Task: estimate the LAK result for Ba2AgSbO6 [I4/m, tetragonal].
Answer: mean atomic volume 15.1 Å^3/atom